Simulation summary

crystal  symmetry  case  functional  result
ZnNiSrP2  P4/nmm, No. 129  no spin  r²SCAN  atomic volume 18.4 Å^3/atom
InK3P2  Ibam, No. 72  -  r2SCAN+rVV10  net spin moment 0.00 μB/atom